1. VGa (Cmcm, #63): HSE12 (remark: without LO-TO splitting) highest phonon wavenumber at q = 0 (without LO–TO splitting) 332 cm^-1
2. LaLu3O6 (Pmn2_1, #31): DFT-r2SCAN static dielectric constant ε_0 25.2
3. Rb2HfIBr5 (I4mm), +0.75% shear strain between [110] and [001]: vdW-DF3-opt1 ΔE vs. the undeformed cell 0.061 meV/atom, stress in shear 0.084 GPa
4. PbHgZn2S4 (R3m, #160), lattice parameters set to CdHgZn2S4 values: TASK calculated minimum direct energy gap 2.257 eV